Q: What does GGA-PBEsol give for MgSc2S4 (magnesium scandium sulfide) (space group Fd-3m) (using the MgIn2S4 cell parameters)?
A: The lowest optical-branch frequency at the BZ center (negative for an imaginary mode) is 91.39 cm-1.